With r2SCAN, we obtain for LiFe<sub>2</sub>Al in I4/mmm a density of 4.87 g/cm3, an E<sub>compound</sub> − E<sub>competing</sub> phases of 190 meV atom⁻¹, an atomisation energy per atom of 3.61 eV atom⁻¹ and a density of states at the Fermi level of 0.48 per eV per atom. Calculations on CaHf<sub>4</sub>CN<sub>4</sub> in R-3m with PBEsol yield a bulk modulus B<sub>0</sub> of 228 GPa. Calculations on Na<sub>2</sub>Ta<sub>3</sub>N<sub>4</sub> in P-3m1 with r2SCAN+rVV10 yield a V/N of 13.0 A^3/atom. With the study of adsorption in HSE06 (starting from r2SCAN's structures), we obtain for the (0001) surface of BiTa7O19 in P-6c2 an OH adsorption energy (HSE06) of 0.88 eV.